Computed values

At the r²SCAN level, CuB4O7 (#63) (at 300 K) shows a frequency below which phonons contribute 50% of κL of 108 1/cm and a frequency below which phonons contribute 90% of κL of 337 1/cm.
At the r²SCAN+U level, Ruddlesden-Popper Sr3Mn2O7 (at 600 K) shows a force from third-order IFCs as % of that from second-order IFCs at classical thermal displacements of 19, a percent of heat-carrying phonon scattering due to four-phonon processes of 12 and a tunnelling contribution as a percentage of thermal conductivity of 14.